Simulation summary

Task: estimate the DFT-PBE result for BaGe (barium germanide) (Cmcm).
Answer: DOS within ~0.2 eV of EF 0.307 states/eV per atom

Task: estimate the PBE+SOC result for Pd (Fm-3m) (at 2 GPa).
Answer: DOS within ~0.2 eV of EF 2.053 states/eV per atom and average electron speed at the Fermi level 2.833 10⁵ m/s